r²SCAN predicts that CrV2Te4 in C2/m has a volume per atom of 25 Å3/atom.
r²SCAN gives La4MgAg in P4/mmm a volume per atom of 33 Å3/atom.
r²SCAN gives Ag2NiTi2Se6 in P-31m a volume per atom of 21 Å3/atom.
r²SCAN gives SrAl3 in No. 194 a volume per atom of 22 Å3/atom.
r²SCAN predicts that Fe3InGe2 in P6/mmm has a volume per atom of 16 Å3/atom.
r²SCAN predicts that V2MnIr2CuGa2 in No. 115 has a volume per atom of 13 Å3/atom.
r²SCAN+rVV10 gives KCaTaS4 in No. 11 a volume per atom of 27 Å3/atom.
r²SCAN predicts that Sc2MoPt9 in P4/mmm has a volume per atom of 16 Å3/atom.